Computed values

Compound & Case & Functional & Remark & Result \\
\hline
bare Ru(0001) & band of the in-plane vibration of H bonded to three Ru (the higher in wavenumber of 2 such; 6 modes per cell) at the reacting site after the step SiH2* → SiH* + H* (earlier: SiH4 dissociates at its bond to H, then the fragment gives H to the face), 1.0 nm² cell & PBEsol & such values missed their lab check in r2SCAN+rVV10; one H had left the Si atom beforehand, which the equation doesn't show; the product may have lower forms & mean harmonic wavenumber weighted by IR intensity 840 cm⁻¹ \\
otherwise H-saturated Si(110) surface & band of the bend of SiH bonded to Ge and two Si (2 modes per cell) at the reacting site after the step GeH4(g) → GeH3* + H* (at two bonded surface atoms (bare Ge and bare Ge)), cell area 1.3 nm² & rev-vdW-DF2 & the product may have lower forms & mean harmonic wavenumber weighted by IR intensity 606 cm⁻¹ \\
α-cristobalite SiO2(101) with 4.9 single silanols per nm² & band of the Si-O stretch of OH bonded to Hf and Si (mixed with the torsion of OH bonded to Si; 2 modes per cell) at the reacting site before the step Hf-O-H* + Zr(NMe2)4 → Hf-O-Zr(NMe2)3* + HNMe2 (earlier: HfCl4 binds at O-H and loses Cl as HCl, then H2O replaces the grafted group's Cl with OH, releasing HCl (three times)), 1.6 nm² cell & PBEsol & such values missed their lab check in r2SCAN+rVV10 & mean harmonic wavenumber weighted by IR intensity 846 cm⁻¹ \\
β-Si3N4(0001) with 6.0 NH2/nm² and 6.0 NH/nm² & band of the antisymmetric N-H stretch of NH2 bonded to Hf and N (one mode per cell) at the reacting site after the step N-HfCl3* + N2H4 → N-HfCl2(NHNH2)* + HCl (earlier: HfCl4 binds at N-H and loses Cl as HCl), cell area 1.5 nm² & r2SCAN+rVV10 & such values missed their lab check in r2SCAN+rVV10; the product may have lower forms & harmonic frequency 3506 cm⁻¹; anharmonic wavenumber estimated from a Morse potential 3336 cm⁻¹; harmonic wavenumber after deuteration (H → D) 2592 cm⁻¹ \\
hydroxylated α-Al2O3(0001), with 15.3 bridging OH per nm² & band of the Al-O stretch of O bonded to two Al and Hf (mixed with the Hf-O stretch of O bonded to two Al and Hf; one mode per cell) at the reacting site before the step O-H* + O-Hf(OH)3* → (O)2Hf(OH)2* + H2O (earlier: HfCl4 binds at O-H and loses Cl as HCl, then H2O replaces the grafted group's Cl with OH, releasing HCl (three times)), 1.4 nm² cell & rev-vdW-DF2 & such values missed their lab check in r2SCAN+rVV10 & harmonic frequency 762 cm⁻¹ \\
baddeleyite-type HfO2 & nearest-neighbor W_Hf–H_i pair, charge 0, C1 symmetry, local vibrational mode: the 3rd highest of 3, a bend or wag of H across its bond to W & RPBE at r2SCAN's lattice & - & harmonic vibrational frequency 1037 cm⁻¹ \\
bare Mo(110) & band of the antisymmetric C-H stretch of CH3 bonded to three Mo (one mode per cell) at the reacting site after the step Pt(MeCp)Me3 → Pt(MeCp)Me2* + Me*, 1.1 nm² cell & PBEsol & such values missed their lab check in r2SCAN+rVV10; other bonds also changed, which the equation doesn't show; the product may have lower forms & harmonic frequency 2588 cm⁻¹ \\
GaN & nearest-neighbor Fe_Ga–Li_Ga pair, charge -2, Cs symmetry, local vibrational mode: the highest of 9, mostly of atoms other than the defect's Li & RPBE at r2SCAN's lattice & may lie within the host's longitudinal optical band & harmonic vibrational frequency 737 cm⁻¹ \\
Cu(100) with no preadsorbed species & gain peak (mostly the umbrella of CH3 bonded to Si) in the infrared difference spectrum (after less before, reacting groups only, field normal to the surface, 20 cm-1 line width) of the step SiMe3(NMe2) → SiMe3* + NMe2*, cell area 1.0 nm² & r2SCAN+rVV10 & such values missed their lab check in r2SCAN+rVV10; the product may have lower forms & harmonic frequency 1254 cm⁻¹ \\